Calculated properties

* GeTiO4 (P-421m), under biaxial strain of -1.6% in the (001) plane: DFT-PBE conduction-band effective mass 1.46 m_0
* Cs2ClBr (C2/m): DFT-PBEsol conduction-band effective mass 0.38 m_0
* ScCsSeTe (Fmmm), lattice fixed to that of CsAlSeTe: DFT-PBE conduction-band effective mass 0.90 m_0
* InGa2Al2N5 (R3m), -1.6% biaxial strain in the (11-20) plane: DFT-PBEsol conduction-band effective mass 0.20 m_0
* ordered Al0.25Ga0.75N (P3m1), uniaxial strain ε = -1.5% along [11-20]: DFT-PBE conduction-band effective mass 0.21 m_0
* Al2GeSiO7 (Cm): DFT-PBEsol conduction-band effective mass 0.44 m_0
* Se5Te (C2): PBE+rVV10L conduction-band effective mass 0.08 m_0
* Al2ZnS2Se2 (Cmm2): DFT-PBE conduction-band effective mass 0.22 m_0
* AlBN2 (P3m1), at p = 10 GPa: DFT-PBE (remark: doubtful) conduction-band effective mass 0.67 m_0
* Cd2Zn2Se3Te (Pmm2): revPBE conduction-band effective mass 0.07 m_0
* ordered Mg0.5Cd0.5Al2O4 (F-43m): PBEsol+D3 conduction-band effective mass 0.33 m_0
* α-AlNaO2 (R-3m), under biaxial strain of -1.2% in the (0001) plane: DFT-PBEsol conduction-band effective mass 0.39 m_0
* PbLi8O6 (R-3): DFT-PBE conduction-band effective mass 0.67 m_0
* Nb2Se5 (Pbam): DFT-r2SCAN (remark: doubtful: the gap is so narrow that the bands may be inverted) conduction-band effective mass 0.32 m_0
* Rb6BiAs (P4/mmm), at 3 GPa: DFT-PBE conduction-band effective mass 0.12 m_0
* MgHgZnTe3 (Cm): DFT-r2SCAN conduction-band effective mass 0.11 m_0